{"formula": "CaMg3SiN4", "sg": "I41/a", "case": "(001) surface, ending in Ca over N, from the bulk band edges", "xc": "HSE06", "electron affinity [eV]": 0.1}
{"formula": "YSnF7(100) surface", "sg": "P2_1", "case": "F-terminated, with F and F beneath, from the bulk band edges", "xc": "r2SCAN", "electron affinity [eV]": 4.8}